Computed values

AuCoF6 (space group P-1) | r2SCAN meta-GGA (remark: doubtful) | electron effective mass 3.01 m_e
Pt2Sn3 (space group P6_3/mmc), Cd_Sn defect (10-fold site), doped with 4.17% cadmium | r2SCAN meta-GGA | density of states within about 0.4 eV of the Fermi energy 0.308 states/eV per atom
Tl3SeF (010) (space group P2_1/m), d_slab = 8.4 Å | r2SCAN meta-GGA | IP 4.53 eV
In3AsS2 (010) (space group Immm), d_slab = 11.1 Å | HSE06 hybrid DFT (remark: doubtful) | density of states within about 0.2 eV of the Fermi energy 0.163 states/eV per atom
Cs2PbTe2 (space group C2/c), In_Pb defect, 1/6 substitution | DFT (PBEsol) | net spin magnetic moment per cell 1 Bohr magnetons | largest local spin magnetic moment μ_spin 0.196 Bohr magnetons
Ag2FeSnSeS3 (space group Pmn2_1) | DFT (PBEsol) (remark: not the ground state) | magnetic moment per atom 0.50 μ_B/atom
AgGaTe2 (010) (space group P2_1/c), d_slab = 8.2 Å | HISS | calculated direct gap Eg,dir 2.256 eV; vs observed: bulk AgGaTe2 (chalcopyrite, I-42d): band gap 1.32 eV (direct)
TiMoSi (001) (space group Pnma), d_slab = 8.0 Å | DFT (PBEsol) | density of states within about 0.2 eV of the Fermi energy 0.579 states/eV per atom